Computed values

- orthorhombic Rb [Fddd]: r²SCAN bulk resistivity times mean free path along the axis where the product is largest 28.0 ×10⁻¹⁶ Ω m²
- RhPtBi6 [C2/m]: r2SCAN+rVV10 bulk resistivity times mean free path along the axis where the product is largest 30.5 ×10⁻¹⁶ Ω m²
- hexagonal YTh$_2$B$_6$C$_3$ [P6/mmm]: r²SCAN bulk resistivity times mean free path along the axis where the product is largest 16.8 ×10⁻¹⁶ Ω m²
- hexagonal NbFe$_3$ [P6$_3$/mmc]: r²SCAN bulk resistivity times mean free path along the axis where the product is largest 19.8 ×10⁻¹⁶ Ω m², transport spin polarization 14 %
- tetragonal Y$_2$Zn$_7$In [P$\bar{4}$m2]: r²SCAN bulk resistivity times mean free path along the axis where the product is largest 13.7 ×10⁻¹⁶ Ω m²
- tetragonal NbPd$_5$As [P4/mmm]: r²SCAN bulk resistivity times mean free path along the axis where the product is largest 36.1 ×10⁻¹⁶ Ω m², transport spin polarization 12 %
- tetragonal Y$_4$MgAu$_5$ [P4/mmm]: r²SCAN bulk resistivity times mean free path along the axis where the product is largest 19.3 ×10⁻¹⁶ Ω m²
- orthorhombic Y$_2$RhAuIn$_4$ [Amm2]: r²SCAN bulk resistivity times mean free path along the axis where the product is largest 38.4 ×10⁻¹⁶ Ω m²
- Mg3Pd4Au [Pmmm]: r²SCAN bulk resistivity times mean free path along the axis where the product is largest 21.1 ×10⁻¹⁶ Ω m²
- YScP [I4/mmm]: r²SCAN bulk resistivity times mean free path along the axis where the product is largest 22.5 ×10⁻¹⁶ Ω m², transport spin polarization 31 %
- hexagonal Mn$_3$SbTe$_3$ [P6$_3$/m]: r2SCAN+rVV10 bulk resistivity times mean free path along the axis where the product is largest 122 ×10⁻¹⁶ Ω m²
- NbFe8Al3 [P3m1]: r²SCAN bulk resistivity times mean free path along the axis where the product is largest 21.8 ×10⁻¹⁶ Ω m², transport spin polarization 26 %